tantalum in Im-3m, dilute Ca impurity | DFT-r2SCAN | ΔH_sol(Ca on Ta site) 3.31 eV | ΔH_sol(Ca on Ta site) at saturation 3.31 eV | relaxation volume of Ca on the Ta site 8.5 Å^3